Q: What does r2SCAN+rVV10 give for the ligand transfer F* + SiBr(CH3)3 → Br* + SiF(CH3)3, which hands Br to a top Ga atom (originally bonded to 3 F and 2 O) on fluorinated β-Ga$_{2}$O$_{3}$(010) with 11.6×10¹⁴ F/cm² (1.37 nm² surface cell) (remark: the surface is metastable, as it has a lower form)?
A: The Br-Ga distance at the transition state (a bond that the reaction forms) is 2.41 Å, the Si-F distance at the transition state (a bond that the reaction forms) is 2.02 Å, the Si-Br distance at the transition state (a bond that the reaction breaks) is 2.71 Å, the F-Ga distance at the transition state (a bond that the reaction breaks) is 1.83 Å and the lower bound on the transition state's imaginary frequency is 106 cm-1.